DFT (r2SCAN) run on Ce4O3N (Pm-3m) finished: formation enthalpy = -2.76 eV atom⁻¹
DFT (r2SCAN) run on Nb₂Rh₄Zn₃ (C2/m, No. 12) finished: mean Bader basin volume V_Bader of Nb = 12.8 Å³, mean Bader basin volume V_Bader of Rh = 17.1 Å³, mean Bader basin volume V_Bader of Zn = 12.1 Å³
DFT (r2SCAN) run on NaCaBiF₆ (P3, No. 143) finished: magnitude of the Ca quadrupole coupling constant = 0.455 MHz, position of the highest-frequency peak in the calcium NQR spectrum = 0.097 MHz, bismuth electric field gradient (Vzz) = 3.64 ×10²¹ V/m², asymmetry parameter of the electric field gradient at Bi = 0.00, magnitude of the Bi quadrupole coupling constant = 37.1 MHz, position of the highest-frequency peak in the bismuth NQR spectrum = 6.19 MHz
DFT (r2SCAN) run on Zr₈NbBi₂ (C2/m, No. 12) finished: density of states at the Fermi level = 0.83 per eV per atom